[transition-state theory on rev-vdW-DF2//r²SCAN+rVV10] Ge(100)-(2×1), with one H on each dimer atom, etch step (*Ge)2(*GeH)GeH + HCl(g) → (*Ge)2GeHCl + *GeH2 (HCl breaking the Ge-Ge dimer bond), 1.28 nm² cell (remark: r2SCAN+rVV10 missed its lab check on barriers; a lower path may exist): log base 10 of the number of barrier crossings per second per open site from the gas at 25 °C and 1 Torr = -14.5, log base 10 of the number of barrier crossings per second per open site from the gas at 250 °C and 1 Torr = -6.9, log base 10 of the number of barrier crossings per second per open site from the gas at 600 °C and 1 Torr = -2.7, log₁₀[k(25 °C)/s⁻¹] for reaction from the adsorbed complex = -8.0
[r²SCAN on r²SCAN+rVV10 geometries] bare Si(100), with buckled dimers (p(2×2)), surface Si atom (bonded to 3 Si, and to Cl of the adsorbate; 0.3 Å below the adsorbate-free surface's top heavy atom) beside the adsorbed product of the step MoO2Cl2 → MoO2Cl* + Cl*, coverage 0.85 per nm² (remark: the product may have lower forms): Bader charge on Si in the ground state = 0.65 e
[r²SCAN+rVV10] Pt-site Ru in free-standing 1T-PtSe2 single layer (remark: a lower bound, as the guest's own compounds aren't counted; not checked against measurements): E_form (neutral, Pt-rich, hcp Ru reservoir) = 1.22 eV, E_form (neutral, Se-rich, hcp Ru reservoir) = 0.16 eV
[DFT-r2SCAN] wurtzite GaN co-doped with Mg (12.5% of cation sites) and Hf (12.5% of cation sites), σ = 0, single SQS configuration, Ga36Mg6Hf6N48 (remark: not checked against measurements): open-circuit LA velocity along c, v_L^D = 6.81 km/s
[transition-state theory on ωB97M-V//r²SCAN+rVV10] amorphous HfO2 surface with an OH density of 6.7 nm⁻², reaction O-H* + HfI4 → O-HfI3* + HI at a full inhibitor layer of bis(dimethylamino)dimethylsilane (bound by SiMe2(NMe2)2 + H* → SiC4H12N* + C2H7N; 1.7 per nm²), less one molecule per cell,, 1.19 nm² periodic slab, gas held at 10 Pa (remark: not checked against measurements; from a constrained structure, not a true saddle; one patch of a glass that a learned potential made; the top may be a constrained point on the way into the layer; with estimated vibrations): Arrhenius activation energy for reaction from the adsorbed state (250 °C) = 0.22 eV, log10 of the surface reaction rate constant relative to the adsorbed state, k in s⁻¹, T = 250 °C = 11.4, log10 of the reactive sticking coefficient at 250 °C = 0.0
[rev-vdW-DF2//r²SCAN+rVV10] Ga2O3 in its bulk form (space group C2/m), etch reaction 1/2 Ga2O3(s) + 3 HCl(g) + 2 CO(g) → GaCl3(CO)2(g) + 1.5 H2O(g) (remark: only r2SCAN+rVV10 has a lab check's verdict): overall reaction energy per atom removed = -0.65 eV
[r²SCAN+rVV10] a 3-atom Ir cluster on monolayer WSe2, lowest flat-lying form (remark: the flat form isn't level): smallest Ir-Ir separation within the cluster = 2.38 Å, d_min(Se_surf) = 2.31 Å, sum of the Bader charges of the cluster atoms = -0.19 e, cluster-projected net spin moment, Hirshfeld scheme = 0.9 Bohr magnetons, cluster–substrate binding energy excluding the relaxation of the detached cluster (positive = bound) = 3.11 eV
[scalar-relativistic r²SCAN] isolated Li⁰–Ga⁰ atom pair, lowest-lying state found, taken as positive with the positive pole at Ga: dipole moment at R = 1.3 Å = -2.12 D, dipole moment at R = 1.4 Å = -2.15 D, dipole moment at R = 1.5 Å = -2.23 D, dipole moment at R = 1.6 Å = -2.37 D, dipole moment at R = 1.8 Å = -2.76 D, dipole moment at R = 2 Å = -3.63 D
[r²SCAN+rVV10//rev-vdW-DF2] reaction MoCp(CO)2(NO)* → MoCp(CO)(NO)* + CO* on Mo(110) precovered with 1.7 (Cp) per nm², in-plane cell area 1.75 nm² (remark: the same calculation in rev-vdW-DF2 missed its lab check on clean surfaces' barriers; an adsorbed state may be short-lived; it may split as it lands): barrier height from the adsorbed reactant to the transition state = 0.47 eV
[r²SCAN-D4//rev-vdW-DF2] solid Ti(dme)Cl4, molecular solid, I-42d, 4 f.u. per primitive cell (remark: the same calculation in rev-vdW-DF2 missed its lab check on differences between like compounds): sublimation energy excluding zero-point and thermal contributions = 109.2 kJ/mol, enthalpy of sublimation at 298 K, estimated as the static sublimation energy minus 2RT = 104.3 kJ/mol, D4 dispersion contribution to the static sublimation energy = 46.8 kJ/mol
[RPBE//rev-vdW-DF2] TaF5* + AlCl3* → AlCl3F* + TaF4* on Al3Ta(110) (Al termination) (remark: this method puts whole depositions too far uphill): ΔE_rxn (species adsorbed separately) = -0.27 eV
[binary-encounter-Bethe (BEB) theory on Hartree-Fock orbitals with an ωB97M-V threshold] gaseous GaMe2(OEt), name: ethoxodimethylgallium (remark: not checked against measurements): Maxwellian electron-impact ionization rate coefficient at T_e = 2 eV = 2.7e-16 m³/s, Maxwellian electron-impact ionization rate coefficient at T_e = 3 eV = 2.4e-15 m³/s, Maxwellian electron-impact ionization rate coefficient at T_e = 5 eV = 1.7e-14 m³/s, Maxwellian electron-impact ionization rate coefficient at T_e = 10 eV = 9.8e-14 m³/s
[DFT-r2SCAN] zirconium diboride (ZrB2) (space group P6/mmm), AlB2 prototype, fully relaxed shear in the (11-22)[-1-123] slip system: Zr-B bond length (most elongated bond of this type) under a shear strain of 17.5% = 2.669 Å, Zr-B bond length (most elongated bond of this type) under a shear strain of 21% = 2.710 Å, Zr-B bond length (most elongated bond of this type) under a shear strain of 24.5% = 2.753 Å, Zr-B bond length (most elongated bond of this type) under a shear strain of 28% = 2.802 Å, Zr-B bond length (most elongated bond of this type) under a shear strain of 31.5% = 2.852 Å, Zr-B bond length (most elongated bond of this type) under a shear strain of 35% = 2.907 Å
[LC-ωPBE-D3(BJ)/SMD//B3LYP-D4] H3O⁺-assisted cleavage of the Si–O bond by H3PO4 in water for the Si(OH)F2-OSiH3 cluster model of SiO2, explicit solvation by 3 extra waters, 1 molar etchant in preassociated form, associative channel (remark: this method missed its lab check): G(product complex) − G(separated reactants) at 25 °C = 36.5 kJ/mol
[r²SCAN+rVV10] fluorine-covered α-cristobalite SiO2(101) at 4.9 F atoms/nm², etch step (*O)3SiF + FNO(g) → (*O)2SiF2 + *ONO (FNO breaking the Si-O back bond), simulation cell of 1.63 nm² (remark: not checked against measurements): ΔE_ads prior to reaction (< 0 when bound) = -0.32 eV, energy of reaction (infinitely separated reactants to product) = 0.22 eV, reaction energy from separated reactants to product at the most favorable site found = 0.07 eV
[r²SCAN-D4//PBE0-D3(BJ)] gas-phase reaction MgCpH → MgCp + H (remark: not checked against measurements): bond dissociation enthalpy at 298 K = 285.6 kJ/mol
[TASK] Ga vacancy near the interface of Al2O3 on GaN(0001), depth 6.1 Å in GaN, interface 1 = Ga-polar (0001) GaN meeting Al2O3, 4 N nearest neighbours (remark: one site in one model; a metastable level in HSE06; the defect moves or rebonds away from this site; not converged with the cell's size; a broken-symmetry spin state; the same calculation in HSE06 missed its lab check): (+2/+1) charge transition level above the VBM of GaN = 0.29 eV
[RPBE//rev-vdW-DF2] the reaction Ru(PhEt)(chd)* + O* → Ru(chd)* + cyclo[C(CH2CH3)(O)CHCHCHCHCH]* on Ru(0001) precovered with 7.5 O per nm², 1.59 nm² cell, PhEt: ethylbenzene, chd: 1,3-cyclohexadiene (remark: only an estimate, as no saddle converged): E_a relative to separately adsorbed reactants = 2.21 eV
[transition-state theory on r²SCAN+rVV10] 4H-SiC(0001) slab with every top-layer silicon atom terminated by one OH group, reaction Mo(CO)6 → Mo(CO)5* + CO, 0.98 nm² periodic slab, gas held at 10 Pa (remark: this method missed its lab check on sticking probabilities; on the hexagonally stacked one of this polytype's two terraces): lg(r_net / s⁻¹) per site, competing pathways excluded, T = 150 °C = -13.1, lg(r_net / s⁻¹) per site, competing pathways excluded, T = 250 °C = -10.5, lg(r_net / s⁻¹) per site, competing pathways excluded, T = 350 °C = -8.7, lg(r_net / s⁻¹) per site, competing pathways excluded, T = 450 °C = -7.4
[r²SCAN ΔSCF on r²SCAN+rVV10 geometries] OH-terminated amorphous InGaZnO4 (6.9 OH nm⁻²), surface Zn atom (bonded to 4 O; 1.1 Å below the adsorbate-free surface's top heavy atom) beside intact adsorbed TiCl4, surface coverage 0.86 nm⁻² (remark: its lab check passed, but had no case like this; one small patch, and a learned potential made the glass; the surface is metastable, as it has a lower form; its calibration, in a metal, may not carry over; a bond of the surface opens): Zn 2p3/2 core ionization energy (relative to the vacuum level of the surface with no adsorbate, calibrated using one experimental peak) = 1026.79 eV
[DFT-r2SCAN] wurtzite GaN (space group P63mc), As on Ga's site, charge +2: on-site force constant of As along the softest direction = 31.7 eV/Å², intermediate principal on-site spring constant k_mid of arsenic = 32.8 eV/Å², on-site force constant of As along the stiffest direction = 32.8 eV/Å²
[DD-PBE0 on r²SCAN geometries] interstitial La in amorphous SiOCN containing 11% H, mean over the most stable site of each cell (remark: not checked against measurements; the glass is a bond-switching model; charge or spin leaves the guest in some cells): ε(+1/0) − E_v = 4.89 eV
[rev-vdW-DF2 on r²SCAN+rVV10 geometries] W single atom on freestanding graphene with a one-hexagon pore whose 6 edge atoms are singly passivated by H (remark: not checked against measurements; a trap on the path costs more to leave): barrier to cross the sheet from its landing position = 0.62 eV
[PBE0-D3(BJ)] gas-phase reaction ZnMePh → ZnMe + Ph (remark: not checked against measurements): bond dissociation enthalpy at 298 K = 330.9 kJ/mol, reaction entropy at a temperature of 298 K and a pressure of 1 bar = 167 J/(mol K)